Calculated properties

* H-terminated Si(110) (apart from the reaction site), band of the symmetric Ge-H stretch of GeH3 bonded to Si (one mode per cell) at the reacting site after the step GeH4(g) → GeH3* + H* (at two bonded surface atoms (bare Si and bare Si)), 1.3 nm² cell: PBEsol (remark: the product may have lower forms) harmonic vibrational frequency 2052 cm^-1
* (101̄0) surface of GaN with one OH group bonded to each outermost gallium and one hydrogen atom to each outermost nitrogen, band of the Ga-O stretch of OH bonded to Ga (mixed with the antisymmetric Ga-N stretch of NH bonded to three Ga; skeletal bend at NH bonded to three Ga; 6 modes per cell), 1.0 nm² cell: r2SCAN+rVV10 intensity-weighted ⟨ν̃_harm⟩ 648 cm^-1, harmonic wavenumber ν̃ of the deuterated analogue (D instead of H) 626 cm^-1
* gaseous SnClI⁺, doublet, cation of: chloroiodotin: ωB97X-D3(BJ) harmonic normal-mode frequency no. 1 of 3 counted from the lowest 117 cm^-1, harmonic normal-mode frequency no. 2 of 3 counted from the lowest 173 cm^-1, harmonic normal-mode frequency no. 3 of 3 counted from the lowest 362 cm^-1
* wurtzite ZnO in P63mc, Cu on Zn's site next to interstitial H, charge +1, Cs symmetry, local vibrational mode: the 2nd highest of 4, a bend or wag of H across its bond to O: HSE06 at r2SCAN's lattice harmonic frequency 699 cm^-1
* quartz (SiO₂) in P3₂21, sodium–boron defect pair (Naᵢ–B_Si), charge +1, C1 symmetry, local vibrational mode: the highest of 4: r²SCAN (remark: its lab check passed, but had no case like this) harmonic frequency 1398 cm^-1, harmonic vibrational frequency with the defect's ¹¹B replaced by ¹⁰B 1440 cm^-1
* beta-Si₃N₄ in P6₃/m, carbon–carbon defect pair (C_Si–C_Si), charge -4, C1 but nearly Cs symmetry, local vibrational mode: the highest of 5 found about its light atoms, an asymmetric N-C-C stretch: PBEsol at r2SCAN's lattice (remark: the structure may be metastable in r2SCAN; further local modes may be missing) harmonic frequency 2185 cm^-1
* hydroxylated α-Al2O3(0001), with 15.3 bridging OH per nm², band of the Si-O stretch of O bonded to two Al and Si (mixed with the skeletal bend at Si bonded to three C and O; one mode per cell) at the reacting site after the step O-H* + SiMe3(NMe2) → O-SiMe3* + HNMe2, 1.4 nm² cell: PBEsol (remark: such values missed their lab check in r2SCAN+rVV10; the product may have lower forms) harmonic vibrational frequency 883 cm^-1
* zinc-blende Si₀.₅Ge₀.₅, substitutional boron impurity at the germanium site, an ordered alloy, charge -1, Td symmetry, local vibrational mode: the 2nd highest of 2, 3-fold degenerate, in a phonon gap: r²SCAN (remark: its lab check passed, but had no case like this) harmonic frequency 289 cm^-1, harmonic mode frequency ω (64-site supercell, Brillouin zone sampled at one point) 289 cm^-1, harmonic vibrational frequency with the defect's ¹¹B replaced by ¹⁰B 290 cm^-1
* AlN, hydrogen–hydrogen defect pair (Hᵢ–Hᵢ), charge 0, C3v symmetry, local vibrational mode: the 3rd highest of 3, mainly a rattling of the whole H2 molecule: HSE06 at r2SCAN's lattice harmonic frequency 973 cm^-1
* gaseous IF2⁺, singlet, cation of: iodine difluoride: ωB97X-D3(BJ) harmonic normal-mode frequency no. 1 of 3 counted from the lowest 237 cm^-1, harmonic normal-mode frequency no. 2 of 3 counted from the lowest 741 cm^-1, harmonic normal-mode frequency no. 3 of 3 counted from the lowest 748 cm^-1
* Ge, antimony–nitrogen defect pair (Sb_Ge–N_Ge), at the measured lattice, charge 0, C3v symmetry, local vibrational mode: the only one, 2-fold degenerate: PBEsol harmonic mode frequency ω (64-site supercell, Brillouin zone sampled at one point) 563 cm^-1
* InGaZnO₄ in P2/m, zinc–silicon defect pair (Zn_Ga–Si_Ga), Ga and Zn ordered in rows, charge 0, C1 symmetry, local vibrational mode: the 3rd highest of 4, mostly of atoms other than the defect's Si: r²SCAN (remark: its lab check passed, but had no case like this) harmonic frequency 809 cm^-1, harmonic wavenumber for ²⁸Si → ³⁰Si isotopic substitution at the Si atom of the defect 808 cm^-1, harmonic vibrational frequency with ¹⁸O substituted for ¹⁶O at an O site 1.68 Å from the defect Si atom 800 cm^-1